Calculated properties

TaNi6Zn (space group P-6m2)
functional: r2SCAN meta-GGA
nearest-neighbour Ni–Ni distance: 2.46 Å
closest Ni–Zn contact distance: 2.53 Å
closest Ta–Ni contact distance: 2.55 Å

SrCaN (space group P21/m)
functional: r2SCAN+rVV10
closest Ca–N contact distance: 2.42 Å
closest Sr–N contact distance: 2.58 Å

Sr2BiSnSe5 (space group Cmc21)
functional: r2SCAN+rVV10
closest Sn–Se contact distance: 2.56 Å
closest Bi–Se contact distance: 2.73 Å
closest Sr–Se contact distance: 3.14 Å

FeZrTe (space group F-43m)
functional: r2SCAN meta-GGA
closest Fe–Te contact distance: 2.62 Å
closest Fe–Zr contact distance: 2.62 Å

Tl4SF2 (space group Cmcm)
functional: r2SCAN+rVV10
closest Tl–F contact distance: 2.48 Å
closest Tl–S contact distance: 2.86 Å

In4SnS7 (space group Pmn21)
functional: r2SCAN+rVV10
closest In–S contact distance: 2.40 Å
closest Sn–S contact distance: 2.66 Å

CuSn2S4 (space group Fd-3m)
functional: r2SCAN meta-GGA
closest Cu–S contact distance: 2.30 Å
closest Sn–S contact distance: 2.64 Å

Ba8Au3 (space group R-3)
functional: r2SCAN meta-GGA
closest Ba–Au contact distance: 3.26 Å

RbNa2NpI6 (space group R3)
functional: r2SCAN+U
closest Np–I contact distance: 3.15 Å
closest Na–I contact distance: 3.18 Å
closest Rb–I contact distance: 3.57 Å

AgAuSb4 (space group P2/m)
functional: r2SCAN+rVV10
closest Au–Sb contact distance: 2.83 Å
closest Ag–Sb contact distance: 2.89 Å

ZnCoI4 (space group I41/a)
functional: r2SCAN+U+rVV10
closest Co–I contact distance: 2.62 Å
closest Zn–I contact distance: 2.62 Å

LiNp5S8 (space group P1)
functional: r2SCAN meta-GGA
closest Li–S contact distance: 2.75 Å
closest Np–S contact distance: 2.80 Å

Y2ZrCo2 (space group P4/mbm)
functional: r2SCAN meta-GGA
nearest-neighbour Co–Co distance: 2.19 Å
closest Zr–Co contact distance: 2.69 Å
closest Y–Co contact distance: 3.01 Å

Pd8As2P (space group C2/m)
functional: r2SCAN meta-GGA
closest Pd–P contact distance: 2.39 Å
closest Pd–As contact distance: 2.40 Å

BaEuMgSb2 (space group Cmc21)
functional: r2SCAN+rVV10
closest Mg–Sb contact distance: 2.85 Å
closest Eu–Sb contact distance: 3.23 Å
closest Ba–Sb contact distance: 3.52 Å

FrRa2Ni2F9 (space group R3m)
functional: r2SCAN+U
closest Ni–F contact distance: 1.96 Å
closest Ra–F contact distance: 2.80 Å
closest Fr–F contact distance: 3.00 Å